DFT results

Compound & Symmetry & Method & Result \\
\hline
LaHg2 & P6/mmm & r2SCAN & zz component of the Hg electric-field-gradient tensor in its principal axis system 31.1 ×10²¹ V/m²; electric field gradient asymmetry η at the mercury nucleus 0.00 \\
LaY2Pd & P4/mmm & r2SCAN & zz component of the La electric-field-gradient tensor in its principal axis system -2.61 ×10²¹ V/m²; electric field gradient asymmetry η at the lanthanum nucleus 0.00; absolute value of the nuclear quadrupole coupling constant of lanthanum 13.0 MHz; highest La NQR frequency 2.78 MHz; zz component of the Y electric-field-gradient tensor in its principal axis system 3.48 ×10²¹ V/m²; electric field gradient asymmetry η at the yttrium nucleus 0.00 \\
BaAuSnTe3 & P2_1/m & r2SCAN+rVV10 & zz component of the Au electric-field-gradient tensor in its principal axis system -20.8 ×10²¹ V/m²; electric field gradient asymmetry η at the gold nucleus 0.88 \\
Sr3Ni4Ir2As6 & Immm & r2SCAN & zz component of the Ir electric-field-gradient tensor in its principal axis system -8.39 ×10²¹ V/m²; electric field gradient asymmetry η at the iridium nucleus 0.83; absolute value of the nuclear quadrupole coupling constant of iridium 165 MHz; highest Ir NQR frequency 91.7 MHz \\
CuOs2F12 & P-1 & r2SCAN+U+rVV10 & zz component of the Cu electric-field-gradient tensor in its principal axis system 25.0 ×10²¹ V/m²; zz component of the Os electric-field-gradient tensor in its principal axis system -8.30 ×10²¹ V/m²; electric field gradient asymmetry η at the osmium nucleus 0.79 \\
IrAuSn2 & P-3m1 & r2SCAN & zz component of the Ir electric-field-gradient tensor in its principal axis system -9.39 ×10²¹ V/m²; electric field gradient asymmetry η at the iridium nucleus 0.00; absolute value of the nuclear quadrupole coupling constant of iridium 185 MHz; highest Ir NQR frequency 92.7 MHz; zz component of the Au electric-field-gradient tensor in its principal axis system -30.4 ×10²¹ V/m²; electric field gradient asymmetry η at the gold nucleus 0.00 \\
Y2NiPt & Pmc2_1 & r2SCAN & zz component of the Pt electric-field-gradient tensor in its principal axis system 18.7 ×10²¹ V/m²; electric field gradient asymmetry η at the platinum nucleus 0.87 \\
BaPtSn2Si & I4mm & r2SCAN & zz component of the Pt electric-field-gradient tensor in its principal axis system -11.4 ×10²¹ V/m²; electric field gradient asymmetry η at the platinum nucleus 0.00 \\
Hf6Ru5Ir & Immm & r2SCAN & zz component of the Ir electric-field-gradient tensor in its principal axis system 1.83 ×10²¹ V/m²; electric field gradient asymmetry η at the iridium nucleus 0.06; absolute value of the nuclear quadrupole coupling constant of iridium 36.1 MHz; highest Ir NQR frequency 18.1 MHz \\
Sc3Pd2PtIn3 & P-62m & r2SCAN & zz component of the Pt electric-field-gradient tensor in its principal axis system 16.6 ×10²¹ V/m²; electric field gradient asymmetry η at the platinum nucleus 0.00 \\
TlAg2OsCl8 & P-1 & r2SCAN+rVV10 & zz component of the Tl electric-field-gradient tensor in its principal axis system -8.41 ×10²¹ V/m²; zz component of the Os electric-field-gradient tensor in its principal axis system 6.00 ×10²¹ V/m²; electric field gradient asymmetry η at the osmium nucleus 0.58 \\
Lu2PtSi & Amm2 & r2SCAN & zz component of the Pt electric-field-gradient tensor in its principal axis system 33.7 ×10²¹ V/m²; electric field gradient asymmetry η at the platinum nucleus 0.05; electric field gradient asymmetry η at the silicon nucleus 0.08 \\
Ca4RhAu & C2/c & r2SCAN & zz component of the Au electric-field-gradient tensor in its principal axis system 10.4 ×10²¹ V/m²; electric field gradient asymmetry η at the gold nucleus 0.35; absolute value of the nuclear quadrupole coupling constant of gold 137 MHz; highest Au NQR frequency 70.0 MHz \\
BaAuGa11 & C2/m & r2SCAN & zz component of the Au electric-field-gradient tensor in its principal axis system 4.10 ×10²¹ V/m²; electric field gradient asymmetry η at the gold nucleus 0.48; absolute value of the nuclear quadrupole coupling constant of gold 54.2 MHz; highest Au NQR frequency 28.1 MHz \\
KAu3S2 & P-3m1 & r2SCAN+rVV10 & zz component of the Au electric-field-gradient tensor in its principal axis system -41.6 ×10²¹ V/m²; electric field gradient asymmetry η at the gold nucleus 0.14 \\
OsSbSe & P2_1/c & r2SCAN & zz component of the Os electric-field-gradient tensor in its principal axis system -13.0 ×10²¹ V/m²; electric field gradient asymmetry η at the osmium nucleus 0.13; absolute value of the nuclear quadrupole coupling constant of osmium 270 MHz; highest Os NQR frequency 135 MHz \\